Compound & Case & Theory & Ga-P Wiberg bond order (bond to the leaving group) & Intrinsic atomic orbital charge on the central Ga [e] & Intrinsic atomic orbital charge on the leaving P [e] & Ga-F Wiberg bond order (forming bond) \\
\hline
the second transition state in the aqueous cleavage of the Ga-P bond of Ga(OH)2(H2O)-PH2 (a cluster model of GaP) by HF & 3 further explicit waters, etchant at 1 mol/L, direct path with no adduct; at this point: Ga-F forms, Ga-P breaks and H transfer & ωB97M-V/SMD//B3LYP-D4 & 0.55 & 1.18 & 0.27 & 0.16 \\